First-principles data

DFT-PBEsol run on hexagonal LaYO₃ (P6̄m2, hexagonal), neutral vacant O site, supercell of 30 atoms (remark: doubtful: the moment doesn't fit the electron count, so bands are partly filled on this k-mesh) finished: net spin moment of the cell = 0.873 μB, largest spin moment on one atom = 0.038 μB
PBEsol+U run on tetragonal Ba₂ZnN₂ (I4/mmm, tetragonal), neutral O interstitial, supercell of 25 atoms finished: net spin moment of the cell = 1.995 μB, largest spin moment on one atom = 0.221 μB
rVV10 run on CdI2-type SiS2 (P-3m1), Mo substituting for Si, 1 in 9 finished: net spin moment of the cell = 2 μB, largest spin moment on one atom = 1.283 μB
DFT-r2SCAN run on K2NiF4-type Ca₂SiO₄, Pt-on-Ca substitution, sublattice concentration 1/10 finished: net spin moment of the cell = 1.999 μB, largest spin moment on one atom = 1.364 μB